Calculated properties

Within SevenNet-0 (machine-learned potential), PdNi3Si4 (space group Amm2) (-1% biaxial strain in the (100) plane) is found to have a volume per atom of 12.3 Å³/atom.
Within r²SCAN, Al4AsS3 (space group I4/mmm) (+1.2% uniaxial strain along [001]) is found to have a volume per atom of 17.4 Å³/atom.